Calculated properties

AM05 run on tetragonal hafnia, (100)-oriented surface, 7.1 Å slab finished: electron affinity = 1.93 eV; vs measured: HfO2 (phase not stated): electron affinity = 2.5 eV
rev-vdW-DF2 run on SnGeS2 [Pmc21], sheet, 2 layers (remark: doubtful) finished: electron affinity = 4.11 eV
PBEsol run on GaHSiSr [#156], (11-20)-oriented surface, 8.4 Å slab finished: electron affinity = 3.41 eV
PBEsol run on As2Be2Mg [#164], (11-20)-oriented surface, 7.5 Å slab finished: electron affinity = 3.78 eV